We ran RPBE//r²SCAN+rVV10 on the reaction O-Zr(NEtMe)3* + O3 → O-Zr(NEtMe)2(NMeCHMe-OOOH)* (oxidant's insertion; following O-H* + Zr(NEtMe)4 → O-Zr(NEtMe)3* + HNEtMe; the grafted Zr is bonded to one O and one OH of the surface) on α-cristobalite SiO2(101) surface with a single-silanol density of 4.9 nm⁻² (lateral cell area of 1.63 nm²) (remark: not checked against measurements) and found that its reaction energy from separated reactants to product is -1.55 eV. We ran r²SCAN ΔSCF on r²SCAN+rVV10 geometries on a C atom (in a molecule with no bond to the surface; bonded to 3 H and C; one of 12 alike) of intact adsorbed Hf(OtBu)4 on β-Si3N4(0001) (6.0 NH2/nm², 6.0 NH/nm²) (coverage = 0.67/nm2) (remark: not checked against measurements) and found that its core-level C 1s binding-energy shift (relative to C bonded to 3 H and C in gaseous Hf(OtBu)4) is -0.70 eV, its initial-state part of the C 1s shift (relative to C bonded to 3 H and C in gaseous Hf(OtBu)4) is 0.15 eV and its final-state (screening) part of the C 1s shift (relative to C bonded to 3 H and C in gaseous Hf(OtBu)4) is -0.85 eV. We ran r²SCAN+rVV10 on a Cl atom (in Cl2Si; bonded to Si, and to Hf of the surface) of the adsorbed product of the step SiCl3* → SiCl2* + Cl* (earlier: Si2Cl6 dissociates at its bond to SiCl3; SiCl3 = trichlorosilyl) on bare (-111) surface of monoclinic HfO2 (coverage = 0.76/nm2) (remark: the product may have lower forms) and found that its interatomic distance between bonded Cl and Si atoms is 2.09 Å, its Cl–Hf bond length to the surface is 2.93 Å and its Δz above the uppermost heavy atom of the adsorbate-free surface is 1.4 Å. We ran HSE06 on substitutional tin (Sn_Ga) near the interface in an amorphous HfO2-on-InGaZnO4 stack, both layers amorphous (a-InGaZnO4 side, 2.9 Å from interface 1, site with 4 O nearest neighbors) (remark: one site in one model; shallow levels aren't counted) and found that its lowest-formation-energy charge state across the whole amorphous InGaZnO4 band gap is 1 e. When the elementary step MoOCl4* → MoCl4* + O* on NH-covered Mo(321) with 10.8 preadsorbed NH per nm² (lateral cell area: 1.11 nm²) is calculated with harmonic transition-state theory on optB88-vdW//rev-vdW-DF2 (remark: the same calculation in rev-vdW-DF2 missed its lab check on clean surfaces' barriers; the layer rearranges into a higher form than its reference, and a lower one may exist; a pose with a barely broken bond is lower; an adsorbed state may be short-lived; only an estimate, as no saddle converged; may be too fast, as any rise to the separated fragments isn't counted), the log10 of the forward rate constant in s⁻¹ at 200 °C is 6.1, the log10 of the forward rate constant in s⁻¹ at 300 °C is 7.3 and the log10 of the forward rate constant in s⁻¹ at 400 °C is 8.1. When a surface O atom (bonded to H and 2 Zn; accepting an H bond from O; 0.2 Å above the adsorbate-free surface's top heavy atom) beside intact adsorbed SiF4 on hydroxylated wurtzite ZnO(0001) (5.6 bridging OH/nm²) (coverage = 0.92/nm2) is calculated with r²SCAN ΔSCF on r²SCAN+rVV10 geometries (remark: its lab check passed, but had no case like this; the slab has an unscreened polarization field; the slab's own field lowers the top's lines by roughly 0.2 eV against the substrate's; a bond of the surface opens), the BE(O 1s) relative to E_vac of the surface prior to adsorption (single-line experimental calibration) is 534.67 eV, the O 1s CLS relative to the substrate component is 1.39 eV and the O 1s CLS in the initial-state approximation, relative to the substrate peak is 0.30 eV. We ran RPBE//rev-vdW-DF2 on Al(CH3)F adsorbed on Al-terminated D023-ZrAl3(110) (remark: the same calculation in rev-vdW-DF2 missed its lab check) and found that its formation energy (reference phases: Al(s), CH4(g), HF(g), H2(g)) is -1.42 eV. When the reaction Co(CH2CHCH2)(CO)3(g) + 3/8 (CH3)3CNH2(g) → Co(s) + 3/8 CH3C(CH2)NH2(g) + 13/8 CH2CCH2(g) + 3/2 CO2(g) is calculated with ωB97M(2) with measured sublimation enthalpies (remark: the same calculation in ωB97M-V missed its lab check), the reaction enthalpy at 298 K is 4.25 eV. When the short-circuited W(110)/Pca2_1-ZrO2(001)/W(110) heterostructure (8 cation planes, bcc W electrodes strained to the film, abrupt interfaces, single domain, P relative to cubic fluorite, top interface with 1/2 O removed and 1/2 N added per outermost cation, P pointing toward the top interface) is calculated with RPBE on r²SCAN+rVV10 geometries (remark: not checked against measurements), the top-interface CBO shift from the stoichiometric-interface value is -0.54 eV. We ran TASK on r²SCAN+rVV10 geometries on the short-circuited Mo(110)/Pca2_1-Hf0.5Zr0.5O2(001)/Mo(110) heterostructure (film of 8 cation layers, cation-ordered alloy, lattice-matched bcc Mo, sharp interfaces and one domain, cubic fluorite as the P = 0 reference, first metal plane of the top electrode made of Nb, P up, toward the top interface) (remark: not checked against measurements) and found that its electric field across the film thickness (negative when opposing the polarisation) is -2.5 MV/cm. We ran r²SCAN+rVV10 on single Ga atom on freestanding 1H-WS2 monolayer with two adjacent S column vacancies (four S atoms missing) (activated state for permeation through the membrane) and found that its normal distance to the central plane of the 2D layer is 0.00 Å, its Bader partial charge of gallium is 0.36 e, its Ga magnetic moment (Hirshfeld) is 0.12 μB, its M_tot is 1 μB, its shortest gallium–tungsten distance is 2.30 Å and its energy required to deform the sheet is 2.06 eV. When the reaction Ni(CH2CHCH2)(Cp)* → Ni(CH2CHCH2)* + (Cp)* on Ni/Si-terminated NiSi(111) precovered with 4.3 I per nm² (lateral cell area: 1.16 nm²) is calculated with r²SCAN+rVV10//rev-vdW-DF2 (remark: the same calculation in rev-vdW-DF2 missed its lab check on clean surfaces' barriers; the layer rearranges into a higher form than its reference, and a lower one may exist; any barrier to entering the layer is left out; DFT didn't follow the whole path), the ETS relative to the gas-phase reactant is -0.23 eV. When a single Pb adatom supported on a WSe2 monolayer sheet is calculated with HSE06//r²SCAN+rVV10 (remark: the same calculation in r2SCAN+rVV10 missed its lab check on barriers), the hopping diffusion barrier E_hop along the lowest-barrier direction is 0.259 eV. When interstitial Ta in alpha-Al2O3 (R-3c) (net spin 2 μB at charge -1 and 1 μB at charge -2, in a metastable form at charge -1) is calculated with HSE06 (remark: one charge is never the lowest (negative U); such values missed their lab check), the Franck–Condon shift dFC in charge state -1, from the geometry of charge state -2 is 1.20 eV, the Huang–Rhys factor on the q = -1 potential energy surface, starting from the q = -2 structure is 23, the effective vibrational energy ħΩ of the charge -1 state along the -1/-2 configuration coordinate is 42 meV, the Franck–Condon shift dFC in charge state -2, from the geometry of charge state -1 is 1.17 eV, the Huang–Rhys factor on the q = -2 potential energy surface, starting from the q = -1 structure is 23 and the effective vibrational energy ħΩ of the charge -2 state along the -1/-2 configuration coordinate is 41 meV. We ran PBEsol on HSE06 geometries on K on Ga's site in beta-Ga2O3 (C2/m) (charge -1, spin 1/2, on the Ga site with 6 O at a mean 2.00 Å, about C1 symmetry, nucleus: K with 7 O at 2.29 to 2.99 Å, part of the defect, 2.35 Å from the atom with the most spin) (remark: this charge is never the stable one; the isotropic part lacks core polarization) and found that its ³⁹K isotropic hyperfine coupling constant A_iso is 1.27 MHz and its anisotropic ³⁹K hyperfine constant b (A∥ = a + 2b) is 5.73 MHz. When an O vacancy near the interface of monoclinic HfO2(001) on amorphous SiO2 (1.5 Å into the monoclinic HfO2 from interface 1) is calculated with HISS (remark: one site in one model; a lower state of another sort isn't counted; the same calculation in HSE06 missed its lab check), the CTL (+2/+1) relative to the m-HfO2 VBM is 3.93 eV. We ran PBE0-D3(BJ)//ωB97X-D3(BJ) on the gas-phase ligand transfer Ru(CH2CHCH2)2(1,5-cod) + Si2H6 → RuH(CH2CHCH2)(1,5-cod) + CH2CHCH2SiH2SiH3 (cod: 1,5-cyclooctadiene) (remark: not checked against measurements) and found that its activation enthalpy ΔH‡ at 298 K for the singlet pathway from isolated reactants is 97.0 kJ/mol. We ran r²SCAN on vacancy-mediated migration of gold in CHf (Fm-3m) (at a Hf lattice site with a paired Hf vacancy, rich limits bounded by the pure elements or by spontaneously forming vacancies, no competing compounds included) (remark: this method missed its lab check; an upper bound; a lower path may be missing; diffusion in real samples may be far faster) and found that its Hf-rich activation energy for diffusion via equilibrium vacancies is 10.06 eV and its C-rich activation energy for diffusion via equilibrium vacancies is 8.62 eV. When substitutional nitrogen (N_O) near the interface in an amorphous HfO2-on-In3GaZn2O8 stack, both layers amorphous (0.5 Å deep in the a-In3GaZn2O8 layer measured from interface 1, bonded to 1 Ga, 1 Hf and 1 Zn) is calculated with HSE06 (remark: one site in one model), the M_tot (spin) for charge state -1 is 0.00 μB, the length of the shortest bond formed by the N atom, with Ga, charge state -1 is 1.833 Å and the IAO charge on the nitrogen atom (q = -1) is -1.12 e. When the adsorbed product of the step TiCl4 → TiCl3* + Cl* on clean AlN(10-10) (coverage = 1.08/nm2) is calculated with r²SCAN on r²SCAN+rVV10 geometries (remark: the product may have lower forms), the ΔE_vac (adsorbate-covered minus adsorbate-free surface) is 1.00 eV. We ran r²SCAN with semicore states on a Zn atom (bonded to 4 O at 1.88 to 2.11 Å) in amorphous gallium zinc oxide with an atomic Ga:Zn ratio of 1:2 (non-defective cell, melt-quench realization 4) (remark: such values missed their lab check; a learned potential made the glass) and found that its ⁶⁷Zn quadrupolar coupling constant C_Q is -26.2 MHz. When Ca migration by the vacancy mechanism in Al (Fm-3m) (on Al's site, paired with a vacancy of Al) is calculated with RPBE on r²SCAN geometries (remark: not checked against measurements), the Em (3D) is 0.57 eV, the highest saddle-point energy for solute jumps, relative to the most stable solute–vacancy pair is 0.15 eV and the Eb(solute–vacancy), with Eb > 0 for attraction is 0.23 eV. When an O atom (bonded to 4 In; 2.48 Å from the defect) at an O vacancy (charge 0; the missing O was bonded to 3 In and 1 Zn; nearest metals In at 1.6 Å, Zn at 1.8 Å, In at 2.0 Å, In at 2.9 Å and In at 3.7 Å) in amorphous indium zinc oxide with an atomic In:Zn ratio of 2:1 is calculated with HSE06 on r²SCAN geometries (remark: such values missed their lab check; a learned potential made the glass; includes a lasting rearrangement of the glass), the ¹⁷O C_Q is -2.18 MHz. We ran PBEsol on the band of the antisymmetric Rh-O stretch of O bonded to C and three Rh (mixed with the skeletal bend at Rh bonded to O and 9 Rh; the higher in wavenumber of 2 such; one mode per cell) at the reacting site before the step OMe* + H* → MeOH (earlier: MeOH dissociates at a bond to H) on pristine Rh(111) slab (A_cell = 1.0 nm²) (remark: not checked against measurements) and found that its infrared intensity per cell for polarization perpendicular to the surface is 0.1 km/mol.